Calculated properties

compound  method  interfacial distance [angstrom]
Zn(0001) on Ga2O3(100) (β-gallia type)  r²SCAN+rVV10  2.79